{"compound": "Ga7AlTe3Se5", "space_group": "P3m1", "system": "Cl substituting for Se (site 2 of 5), 1 in 15", "method": "rVV10", "remark": "doubtful", "total spin moment per cell [Bohr magnetons]": 0.418, "maximum site-projected spin moment [Bohr magnetons]": 0.036}